DFT results

Q: What does LC-ωPBE-D3(BJ)/SMD//B3LYP-D4 give for the aqueous cleavage of the Ge-Si bond of Ge(OH)-Si at a corner of a ten-atom cage cut from silicon and capped with H, as on a (111) face, with Si elsewhere (a cluster model of SiGe) by HF2⁻ (3 further explicit waters, etchant at 1 mol/L, direct path with no adduct) (remark: this method missed its lab check; the change with temperature is unreliable; a lower path may exist; ωB97M-V's barriers for Ge and SiGe are far above those from measured etch rates)?
A: The log10 of the Eyring rate per bond in s⁻¹ (80 °C, 1 mol/L of etchant) is -13.4.

Q: What does LC-ωPBE-D3(BJ)/SMD//B3LYP-D4 with no outer waters give for the aqueous conversion of [ZnBr2(H2O)2] (tetrahedral, singlet) to [ZnBr2(H2O)4] (octahedral, singlet) (balanced by liquid water) (remark: not checked against measurements)?
A: The standard Gibbs energy change at 25 °C is 40.7 kJ/mol.

Q: What does ωB97M-V/C-PCM//B3LYP-D4 give for the cleavage of the Ge–O bond by H3PO4 in water for the GeH(SiH3)2-OH cluster model of SiGe (3 further explicit waters, etchant at 1 mol/L, associative path) (remark: this method missed its lab check; no saddle was found, so a constrained structure stands in for it)?
A: The Gibbs energy of the second transition state relative to the separated reactants (Ge-O breaks, 25 °C) is 3.8 kJ/mol.

Q: What does HSE06 give for a nearest-neighbor Be_Ga–F_O pair in beta-Ga2O3 [C2/m, #12] (charge +1, spin 1/2, on the Ga site with 4 O at a mean 1.84 Å and the O site with 3 Ga at a mean 1.91 Å, about C1 symmetry, nucleus: Ga with 4 O at 1.82 to 1.87 Å, 3.38 Å from the atom with the most spin) (remark: the isotropic part lacks core polarization)?
A: The principal ⁶⁹Ga hyperfine value (smallest in size) is -23.5 MHz, the principal ⁶⁹Ga hyperfine value (middle in size) is -24.4 MHz and the principal ⁶⁹Ga hyperfine value (largest in size) is -25.2 MHz.

Q: What does rev-vdW-DF2 give for the band of the Si-O stretch of OH bonded to Hf and Si (one mode per cell) at the reacting site before the step O-HfCl3* + tBuOH → O-HfCl2(OtBu)* + HCl (earlier: HfCl4 binds at O-H and loses Cl as HCl) on α-cristobalite SiO2(101) surface with 4.9 single silanol groups per nm² (1.6 nm² cell) (remark: not checked against measurements; less sure, as it couples to atoms that were held)?
A: The infrared intensity (per cell, field normal to the surface) is 40 km/mol.

Task: estimate the HSE06 on r2SCAN geometries result for a Zn atom (with a share of the trapped electrons; neighbours O at 2.01, 2.14 and 2.19 Å; nearest metal Zn at 2.46 Å; 1.97 Å from the defect) at an O vacancy (charge 0; the missing O was bonded to 4 Zn; nearest metals Zn at 1.7 Å, Zn at 1.8 Å, Zn at 2.0 Å, Zn at 3.1 Å and Zn at 3.3 Å) in amorphous gallium-zinc oxide (1:2 Ga:Zn) (remark: such values missed their lab check; a learned potential made the glass).
Answer: quadrupole coupling C_Q of ⁶⁷Zn 31.3 MHz and field-gradient asymmetry η 0.73

Q: What does HSE06 give for substitutional carbon (C_O) near the interface in an amorphous SiO2-on-InGaZnO4 stack, both layers amorphous (1.7 Å into the amorphous InGaZnO4 from interface 1) (remark: one site in one model; one charge is only metastable; the glass itself may hold the carrier; this method missed its lab check)?
A: The transition level above valence band of amorphous InGaZnO4 (0/-1) is 2.79 eV and the transition level above valence band of amorphous InGaZnO4 (-1/-2) is 3.15 eV.

Q: What does harmonic transition-state theory on RPBE//rev-vdW-DF2 give for the reaction Ni(tmeda)Cl2* → Ni(tmeda)Cl* + Cl* on Ni/Si-terminated NiSi(111) precovered with 2.6 N(CH3)2 per nm² (1.54 nm² cell, tmeda: tetramethylethylenediamine) (remark: the barrier may be too high, as the path starts above the reactants' lowest state; any barrier to entering the layer is left out; may be too fast, as any rise to the separated fragments isn't counted; may be bound too weakly, as this method favours another spin)?
A: The log10 of the reaction probability per collision from the gas (300 °C, if the layer doesn't block it) is -28.4.

Task: estimate the r2SCAN on HSE06 geometries result for a nearest-neighbor Sc_Ga–V_N pair in wurtzite GaN [P6_3mc, #186] (charge -1, spin 1, about Cs symmetry, nucleus: Ga with 3 N at 1.99 to 2.00 Å, 2.87 Å from the atom with the most spin) (remark: the ground state is unsure; the isotropic part lacks core polarization; in a test radical the isotropic part was over 25% off the all-electron value).
Answer: isotropic ⁶⁹Ga hyperfine coupling a 734 MHz and axial ⁶⁹Ga hyperfine coupling b (A∥ = a + 2b) 25.1 MHz

Q: What does TASK on r2SCAN geometries give for cubic ZnS (F-43m) with Br on 3.12% of the S sites (8.0×10²⁰ cm⁻³) (periodic array of neutral dopants, at the undoped r2SCAN lattice, no spin-orbit coupling) (remark: the same calculation in HSE06 missed its lab check; the sampled k-points may miss some valleys)?
A: The rise of the absorption edge (undoped host with as many electrons in jellium) is 0.941 eV, the optical effective mass (undoped host with as many electrons in jellium) is 0.483 m_e and the unscreened plasma energy (undoped host with as many electrons in jellium) is 1.51 eV.

Task: estimate the r2SCAN on r2SCAN+rVV10 geometries result for the reaction P=O + HCl → P(Cl)-OH of one molecule with one P=O bond in phosphosilicate glass (PSG) with P:Si = 1:8 (Si32P4O74 model) (at the bond with the lowest transition state found) (remark: barely checked against measurements; the glass is a bond-switching model; probably about 0.2 eV too low, to judge by coupled cluster on molecules).
Answer: activation barrier (from the molecule's lowest state beside the bond) 1.13 eV

Q: What does HISS give for the Re_Al defect in wurtzite AlN (net spin 0 μB at charge 0 and 1 μB at charge -1, in a metastable form at charge -1) (remark: such values missed their lab check)?
A: The emission width at 0 K (electron capture at charge 0) is 0.51 eV and the emission width at 0 K (hole capture at charge -1) is 0.55 eV.